formula & space group & system & functional & remark & ΔEf [eV atom⁻¹] & experimental value \\
\hline
trigonal Al₂PbGeI₂ & P3m1 & - & PBE+D3(BJ) & - & -0.2 & - \\
ZrTeSe & - & sheet & r²SCAN+rVV10 & doubtful: it includes the strain energy of another functional's geometry & -1.2 & - \\
monoclinic ordered Ge₀.₅Si₀.₅P & Cm & sheet, layer count 1 & LDA & doubtful: it includes the strain energy of another functional's geometry & 0.0 & - \\
Ca3P2O8 & R-3m & - & PBE+D3(BJ) & - & -3.0 & Ca3P2O8 (whitlockite, hexagonal, R3c): formation enthalpy = -4126 kJ/mol (298 K) \\